Calculated properties

PBEsol gives HfGe2SiO8 in P2/m, No. 10 a cell volume per atom of 9.7 Å3/atom.
PBE gives NaCuAs in P63/mmc, No. 194 a cell volume per atom of 21.2 Å3/atom.
MACE-MPA-0 (machine-learned potential) gives HfTiV2O8 in P1 a cell volume per atom of 11.0 Å3/atom.
PBE+D3 predicts that MgZnS2 in P-4m2, No. 115 has a cell volume per atom of 21.1 Å3/atom.
PBE+D3 predicts that Li2AgBr3 in C2/m, No. 12 has a cell volume per atom of 22.0 Å3/atom.
PBE predicts that GaBNP in P3m1 has a cell volume per atom of 12.0 Å3/atom.
r²SCAN predicts that Bi2Se2IBr in Pmn21, No. 31 has a cell volume per atom of 33.4 Å3/atom.
LDA predicts that Si3CGe2 in I-4m2, No. 119 has a cell volume per atom of 16.7 Å3/atom.